Calculated properties

| Compound | Symmetry | System | Theory | Remark | Result |
|---|---|---|---|---|---|
| rutile MgF2 | P42/mnm | Be on Mg's site | DD-RSH-CAM | the host's gap may be too wide | (0/+) thermodynamic transition level above the valence band edge 3.93 eV; donor ionization energy (0/+) 10.29 eV |
| hydroxylated (-111) surface of monoclinic HfO₂ with 2.3 terminal OH/nm² and 2.3 bridging OH/nm² | - | band of the bend of OH bonded to two Hf (the highest in wavenumber of 5 such; one mode per cell) at the reacting site after the step O-H* + TiCl4 → O-TiCl3* + HCl, simulation cell of 1.3 nm² | r2SCAN+rVV10 | such values missed their lab check in r2SCAN+rVV10; the product may have lower forms | harmonic wavenumber 1084 cm⁻¹; harmonic wavenumber ν̃ of the deuterated analogue (D instead of H) 786 cm⁻¹ |